Computed values

## Ti₃CuAu₂ [Pmma, #51], neutral Cu vacancy, copper chemical potential at its upper limit
r²SCAN results
energy of formation: 1.83 eV

## Sc2Al2C3 [R-3m], neutral Al vacancy, Al-rich
r²SCAN results
energy of formation: 4.09 eV

## KLiMnAs₂O₆ [P2₁, #4], neutral O vacancy, oxygen chemical potential at its upper limit
r2SCAN+U results
energy of formation: 2.54 eV

## InGaAs₂ [I-42d, #122], neutral In vacancy, indium chemical potential at its upper limit
r²SCAN results
energy of formation: 3.70 eV